Simulation summary

| Crystal | Space group | System | Theory | Remark | Result |
|---|---|---|---|---|---|
| YB6 | Pm-3m | relaxed using the r2SCAN functional | r2SCAN + Boltzmann transport with a constant mean free path | not checked against measurements | transverse orbital magnetoresistance ratio averaged over three axes for field times mean free path of 100 T nm 0.97 %; transverse orbital magnetoresistance ratio averaged over three axes for field times mean free path of 1000 T nm 13 %; relative resistivity change from orbital motion in a longitudinal magnetic field, averaged over three axes at Bℓ = 100 T nm 1.1 %; relative resistivity change from orbital motion in a longitudinal magnetic field, averaged over three axes at Bℓ = 1000 T nm 13 % |
| gaseous Ru(dmae)2⁻ | - | anion of: bis(2-dimethylaminoethoxo)ruthenium | ωB97M-V//ωB97X-D3(BJ) | - | lowest-energy spin multiplicity 2 |
| MoO2Cl2 adsorbed on the bare a-InGaZnO4 surface (a = amorphous) | - | coverage 0.86 per nm², reacted: split into MoO2Cl (on Ga and O) and Cl (on Zn), 1 Mo-Cl bond opened | r2SCAN+rVV10 | not checked against measurements; one small patch, and a learned potential made the glass; other products may be lower | reactive adsorption energy relative to the gas-phase molecule (negative = exothermic) -3.34 eV |
| CF2 adsorbed on fluorinated monoclinic HfO2(-111), with 18.3 F per nm² | - | coverage 0.76 per nm², intact | RPBE-D3//r2SCAN+rVV10 | not checked against measurements; the surface is metastable, as it has a lower form | adsorption energy E_ads (negative = exothermic) -0.49 eV |
| rubidium–tellurium neutral-atom pair in isolation | - | screened-to-unscreened ratio of the internuclear potential, for the lowest state found | scalar-relativistic r2SCAN | not checked against measurements | Coulomb screening function at an internuclear distance of 2.2 Å 0.000161; Coulomb screening function at an internuclear distance of 2.4 Å -1.06e-05; Coulomb screening function at an internuclear distance of 2.6 Å -0.000118 |
| electron-impact cracking of SiH2I2 gas to SiH2I⁺ + I + 2e⁻ | - | - | r2SCAN-D4//ωB97X-D3(BJ) | not checked against measurements | thermodynamic threshold (T = 0 K) 10.76 eV |
| gas-phase ligand exchange Ru(EtCp)(dmpd) + Al(CH3)3 → Ru(dmpd)(CH3) + Al(EtCp)(CH3)2 | - | dmpd: 2,4-dimethylpentadienyl | PBE0-D3(BJ)//ωB97X-D3(BJ) | not checked against measurements | reaction enthalpy ΔH_r (298 K) 233.3 kJ mol⁻¹ |
| [VOF3(H2O)2] in aqueous solution | - | octahedrally coordinated, singlet spin state | B3LYP-D4/C-PCM with 12 explicit outer waters | - | d_avg(V–F) 1.812 Å; average V=O bond length 1.568 Å; mean V–O(water) bond distance 2.158 Å; number of H-bonds donated to outer-shell waters 4; number of hydrogen bonds accepted from outer-sphere water molecules 4 |
| initially bare rutile TiO2(110) surface at HF coverage of 7.8 nm⁻² | - | reaction HF(g) → HF(surface, split or whole), 1.15 nm^2 surface supercell | HSE06//r2SCAN+rVV10 | not checked against measurements; a rebuilt layer, which a real surface needn't reach; sensitive to the slab's thickness | average reaction energy from zero to this coverage -0.99 eV; average ΔE of reaction over the coverage range from 5.2 per nm² to the present coverage -0.50 eV |
| the aqueous cleavage of the Ga-O bond of [Ga(H2O)5-OH2]³⁺ by water | - | 3 further explicit waters, in pure water, water exchange | DLPNO-CCSD(T)/CBS//B3LYP-D4 plus ωB97M-V/SMD solvation | this method missed its lab check; continuum solvation is poor at so high a charge; ωB97M-V's barriers on metals are below measured ones | overall free-energy barrier ΔG‡ (25 °C, largest climb from the reactants or any earlier minimum) 49.2 kJ mol⁻¹; log10 of the pseudo-first-order Eyring rate constant per bond in s⁻¹ at 25 °C in pure water 4.2 |
| W at the Σ11 symmetric tilt grain boundary of bcc Mo with boundary plane (113) and tilt axis [1-10] | - | solute concentration at the boundary of 1 atom/0.99 nm² | r2SCAN meta-GGA | this method missed its lab check | minimum segregation energy over all sites, relative to a substitutional site in bulk Mo (negative if bound) 0.01 eV |
| gaseous TiF4(NMe3)⁺ | - | doublet, in loosely held pieces, cation of: tetrafluoro(trimethylamine)titanium | ωB97X-D3(BJ) | - | Hirshfeld atomic charge of Ti 0.84 e; least positive Hirshfeld charge at a single F center -0.21 e; highest q_Hirshfeld among the F atoms -0.18 e; Hirshfeld spin density on Ti 0.01; Hirshfeld spin density on each fluorine atom 0.00 |
| α-Al2O3 | - | Al(i), charge +3, atom: O with 5 Al at 1.85 to 2.15 Å, 1.9 Å from the defect | PBEsol ΔSCF on r2SCAN geometries | such values missed their lab check | O 1s BE shift vs. pristine crystal 1.90 eV |
| Cu native-oxide surrogate, Cu2O(100) with 5.6 bridging OH per square nanometer | - | reaction O-H* + MoCl5 → O-MoCl4* + HCl at a full inhibitor layer of aniline (bound by aniline + OH* → C6H6N* + H2O; 4.2 per nm²), less one molecule per cell,, simulation cell cross-section 1.43 nm² | r2SCAN+rVV10 | not checked against measurements | E(separated products) − E(separated reactants) -1.02 eV |
| a stack of α-In2Se3-type Ga2Se3 (fourfold side up), α-In2Se3-type Ga2Se3 (fourfold side down) and α-In2Se3-type Ga2Se3 (fourfold side down) (bottom to top) in AcBbA BaAcB AbBcA stacking | - | sites lettered from the bottom, anions in capitals | optB86b-vdW | not checked against measurements; rough, as the gap is nearly or fully closed | areal binding energy per interlayer interface 19.33 meV Å⁻²; electrostatic potential of the top vacuum region relative to the bottom one -709.4 mV; out-of-plane polarization P_2D (positive upward) -6.281 pC/m |
| monoclinic ZrO2 | - | Al(Zr), μ_tot(q = +1) = 2 μB, μ_tot(q = 0) = 1 μB | r2SCAN meta-GGA | the same atoms are lower as another defect; the host also self-traps holes; from an extrapolated curve; such barriers missed their lab check, and real ones can be far lower | classical hole trapping barrier from configuration-coordinate potential energy curves, defect charge 0 before capture 0.17 eV; Marcus activation energy for hole capture by the defect in charge state 0 0.17 eV |
| aqueous cleavage of the Si-H bond of Si(SiH3)3-H (a cluster model of silicon) by OH⁻ with N(CH3)4⁺ | - | 3 additional explicit water molecules, 1 M preassociated etchant, associative pathway | ωB97M-V/SMD//B3LYP-D4 | this method missed its lab check | relative Gibbs energy of the pre-reactive complex (25 °C, separated reactants as zero) 25.2 kJ mol⁻¹; ΔG_TS1 relative to the sum of the isolated reactants (Si–O bond making, T = 25 °C) 48.5 kJ mol⁻¹; ΔG(INT1, adduct) at 25 °C relative to separated reactants 26.9 kJ mol⁻¹; ΔG(IM2) relative to isolated reactants (bond cleaved, new group on central atom, T = 25 °C) 70.8 kJ mol⁻¹; G_rel of the 3rd TS (2 H transfers, T = 25 °C, separated reactants as reference) 74.9 kJ mol⁻¹; ΔG(separated reactants → product complex) at 25 °C -58.2 kJ mol⁻¹ |
| an antiparallel bilayer of PtS2 in AbC AcB stacking | - | under a vertical pressure of 4 GPa, sites lettered from the bottom, anions in capitals | DFT-LDA | not checked against measurements | interlayer distance between facing atomic planes 2.348 Å; electrostatic potential of the top vacuum region relative to the bottom one 181.8 mV; interlayer shear mode of rigid layers 31.0 1/cm; interlayer breathing mode frequency in the rigid-layer approximation 53.7 1/cm; difference in mean electrostatic potential at the atomic sites (upper layer minus lower) 167.7 mV |
| amorphous In-Ga-Zn oxide (In:Ga:Zn = 10:1:1) | - | O atom (bonded to 4 In; 3.84 Å from the defect) at interstitial H (charge +1; as a hydroxyl; nearest metals In at 2.6 Å, In at 2.7 Å, In at 2.7 Å, Ga at 2.9 Å and In at 3.0 Å) | LAK on r2SCAN geometries | such values missed their lab check; a learned potential made the glass | oxygen-17 quadrupolar coupling C_Q 2.10 MHz |
| precursor complex for the gas-phase TaCl5 + SiCl2 → Ta(SiCl3)Cl4 insertion | - | S = 0 | ωB97X-D3(BJ) | - | ΔS with respect to the free reactants at 298 K and 1 bar -166.3 J/(mol K); tantalum–chlorine interatomic distance for the additional bond joining the reactants 2.53 Å; MBO(Ta–Cl) for the additional bond between reactants 1 and 2 0.58; sum of Hirshfeld atomic charges Σq over the fragment from reactant 1 0.02 e |
| gaseous GeCl4(NMe3) | - | name: tetrachloro(trimethylamine)germanium | binary-encounter-Bethe (BEB) theory on Hartree-Fock orbitals with an ωB97M-V threshold | not checked against measurements | electron-impact ionisation rate coefficient for Maxwellian electrons at kT = 2 eV 4e-16 m³/s; electron-impact ionisation rate coefficient for Maxwellian electrons at kT = 3 eV 3.9e-15 m³/s; electron-impact ionisation rate coefficient for Maxwellian electrons at kT = 5 eV 2.9e-14 m³/s; electron-impact ionisation rate coefficient for Maxwellian electrons at kT = 10 eV 1.6e-13 m³/s |
| gas-phase dissociative attachment (e + CuCl(OH) → OH⁻ + CuCl) | - | - | CCSD(T)//ωB97X-D3(BJ) | not checked against measurements | thermodynamic threshold (T = 0 K) 0.70 eV |
| C2H5 on the (111) surface of platinum | - | - | RPBE//rev-vdW-DF2 | the same calculation in rev-vdW-DF2 missed its lab check | ΔE_f [CH4(g)/H2(g) reference] 1.46 eV |
| uncharged 180° domain wall in an NbOI2-type monolayer of NbOI2 | - | at +2% strain along the metal-oxygen chain axis with the other axis held, started within a pair of chains, two walls per 2 cells | DFT (PBEsol) | not checked against measurements; the wall may be at a saddle, and functionals differ widely | σ_DW (negative if stripe domains are more stable) 0.84 meV/Å; maximum polar displacement within a domain as a fraction of the single-domain value 0.98 |
| rearranged form of α-cristobalite SiO2(101) with NH2, after replacing 4.9 NH2 per nm² by Cl | - | reaction NH2(surface) + HCl(g) → Cl(surface) + NH3(g), 1.63 nm^2 surface supercell | HSE06//r2SCAN+rVV10 | not checked against measurements; the surface is metastable, as it has a lower form | average reaction energy from zero to this coverage -0.27 eV; average ΔE of reaction over the coverage range from 3.7 per nm² to the present coverage -0.23 eV |
| amorphous In-Ga-Zn oxide (In:Ga:Zn = 1:3:6) | - | Zn atom (bonded to 4 O; 2.87 Å from the defect) at interstitial H (charge -1; as H on metal; nearest metals Zn at 1.6 Å, Ga at 2.4 Å, Zn at 2.8 Å, Zn at 2.9 Å and Zn at 3.0 Å) | HSE06 on r2SCAN geometries | such values missed their lab check; a learned potential made the glass; usually not the lowest form at this charge | ⁶⁷Zn quadrupole coupling C_Q (eQV_zz/h) -21.5 MHz |
| Ru | P6_3/mmc | randomly distributed N interstitials, defect-to-lattice-site ratio 6.2:100 | DFT (PBEsol) | - | g(E_F), electronic density of states per atom at the Fermi level 0.80 states/(eV atom) |
| oxygen vacancy in amorphous In–Ga–Zn–O (In:Ga:Zn = 1:1:4) | - | 156-atom supercell, sample 1 | r2SCAN meta-GGA | a learned potential made the glass; not checked against measurements; the RPA puts such levels lower in energy | +2/0 transition level depth below the conduction band edge, from the global-minimum site of each charge state -0.24 eV |
| amorphous phase of In-Ga-Zn-O with 4:2:3 cation stoichiometry | - | O atom (bonded to 1 In, 1 Ga and 1 Zn at 1.83 to 2.10 Å) (the higher in coupling of 2 such), defect-free, melt-quenched sample 6 | LAK on r2SCAN geometries | such values missed their lab check; a learned potential made the glass | oxygen-17 quadrupolar coupling C_Q 4.96 MHz |
| gaseous BiBr2⁻ | - | triplet, anion of: bismuth dibromide | B2GP-PLYP-D3(BJ)//ωB97X-D3(BJ) | - | relative electronic energy of the singlet (triplet = 0) 0.24 eV |
| CHCHCCCHCHC(a) → CCHCHC(a) + CHCHC(a) on the iridium (211) surface | - | - | optB88-vdW//rev-vdW-DF2 | not checked against measurements | reaction energy relative to isolated adsorbed species, without coadsorbate interactions -0.64 eV |
| gaseous GeClI | - | name: chloroiodogermylene | B2GP-PLYP-D3(BJ)//ωB97X-D3(BJ) | not checked against measurements; probably a little low, as the bonds to iodine come out too short | electron affinity at the fixed neutral geometry 1.37 eV; vertical detachment energy of the anion 1.77 eV |